DFT (PBEsol) run on Ti₆ZnBi in Pm3̄, antimony substituting for bismuth, 1 out of 4 finished: substitutional energy = -1.12 eV